{"formula": "Nb3VN5", "sg": "Cm", "xc": "AM05", "remark": "doubtful: it includes the strain energy of another functional's geometry", "formation energy referenced to the I4/m phases of Nb4N5 and V4N5 [meV/atom]": 24.58}